| Formula | Space group | Case | Functional | Result |
|---|---|---|---|---|
| carborundum | P6_3mc | PKA on the C sublattice, one simulation of a 22.6 eV primary knock-on atom with 4 bonds to Si on one of the crystallographically distinct 4H sites, supercell of 192 atoms at 0 K, launched in the [-0.03 -0.97 1 0.8] direction, 57° from head-on to a bonded atom, along a line missing the silicon atom 4.1 Å ahead by 1.6 Å | r2SCAN molecular dynamics | distance of the struck atom from its site (at 24.24 fs) 3.04 Å; distance of the struck atom from its site (at 37.08 fs) 3.74 Å; distance of the struck atom from its site (at 54.68 fs) 4.28 Å; distance of the struck atom from its site (at 82.63 fs) 4.10 Å; distance of the struck atom from its site (at 121.73 fs) 4.11 Å; distance of the struck atom from its site (at 182.28 fs) 4.15 Å |
| ordered Si0.5Ge0.5 | F-43m | PKA on the Ge sublattice, 17.2 eV PKA bonded to 4 Si, 144-atom supercell, 0 K, recoil along [-0.08 -1 -0.75], 33° from the direction to a bonded neighbor, impact parameter 0.6 Å relative to the Ge atom 3.9 Å ahead, single trajectory | r2SCAN molecular dynamics | distance of the struck atom from its site (at 60.37 fs) 2.53 Å; distance of the struck atom from its site (at 91.18 fs) 2.82 Å; distance of the struck atom from its site (at 134.94 fs) 2.88 Å; distance of the struck atom from its site (at 199.42 fs) 2.60 Å; distance of the struck atom from its site (at 296.75 fs) 0.94 Å; distance of the struck atom from its site (at 444.75 fs) 1.57 Å |
| trisilicon tetranitride | - | PKA on the Si sublattice, structure: β-Si3N4, coordination: 4 N, cell: 182 atoms, temperature: 0 K, knock-on direction: approx. 3° off [10-10], angle from direction to a bonded neighbor: 51°, impact parameter: 1.1 Å to Si 2.8 Å ahead, recoil energy: 35.7 eV, one trajectory | r2SCAN molecular dynamics | distance of the struck atom from its site (at 3.59 fs) 0.55 Å; distance of the struck atom from its site (at 5.06 fs) 0.76 Å; distance of the struck atom from its site (at 7.39 fs) 1.06 Å; distance of the struck atom from its site (at 10.83 fs) 1.47 Å; distance of the struck atom from its site (at 16.9 fs) 2.03 Å; distance of the struck atom from its site (at 24.93 fs) 2.53 Å |